DFT results

Crystal; Space group; Case; Theory; Remark; Result; observed
NiP (nickel monophosphide); No. 194; -; DFT-r2SCAN; -; "mass per unit volume 6.05 g/cm^3; formation energy ΔEcp relative to the most competing phases 64 meV per atom; cohesion energy 4.44 eV per atom; total density of states (TDOS) at EF 0.34 per eV per atom"; -
Mg2GeTa2O9; No. 161; -; DFT-HSE06; -; computed energy band gap 4.93 eV; -
In3Se4; P1; temperature: 300; Boltzmann equation in r2SCAN+rVV10; -; average relative linewidth ⟨Γ/ω⟩ at 300 K from the r2SCAN phonon Boltzmann equation 8.42 %; -
KNaTaWO6; P4/mmm; -; DFT-r2SCAN; -; E_f -2.60 eV per atom; -
Pd5Na2P3; No. 15; -; DFT-r2SCAN; -; "mass per unit volume 6.55 g/cm^3; formation energy ΔEcp relative to the most competing phases 35 meV per atom; cohesion energy 3.81 eV per atom; total density of states (TDOS) at EF 0.25 per eV per atom"; -
Ir2Ga3; P-4c2; -; r2SCAN, from the Fermi surface; -; ⟨ħω_p⟩ 3.04 eV; -
garnet-type calcium scandium germanate; -; -; DFT-r2SCAN; -; net spin moment 0.00 μ_B/atom; -
AuTlS(001) surface; No. 51; -; DFT-r2SCAN; -; surface energy per unit area 0.30 J/m^2; -
Cu3Be; P4/mmm; -; DFT-r2SCAN; -; net spin moment 0.00 μ_B/atom; -
Nb2Fe2Pb3BaO12; No. 39; -; r2SCAN+U; -; atomic volume 13.2 Å^3/atom; -
Li4SiB2; No. 187; -; DFT-r2SCAN; -; bulk modulus 33 GPa; -
IrNaSe2(0001) surface; No. 194; -; r2SCAN+rVV10; may be polar; surface energy per unit area 1.04 J/m^2; -
L12 Pt3Mn; -; -; DFT-r2SCAN; -; "maximum atomic magnetic moment μ_max 4.06 μB; μ_0M_s 0.89 T; spin polarization ratio at the Fermi energy (absolute value) 22 %; energy gain of the FM state over the most stable alternative spin configuration 29 meV per magnetic atom"; ordered moment 3.6 μB (Cu3Au type, for Mn, 77 K, neutron diffraction and magnetization), saturation magnetisation 0.804 T (Cu3Au (L1_2) type, 80 K)
CH2ClF (Freon 31); No. 4; (001) surface plane; r2SCAN+rVV10; -; surface energy per unit area 0.12 J/m^2; -
Nb3YO6; No. 155; -; DFT-r2SCAN; -; "G 99 GPa; elastic modulus 249 GPa"; -
V4SiC3; P63/mmc; -; linear response in r2SCAN; -; electron-phonon coupling constant 0.78; -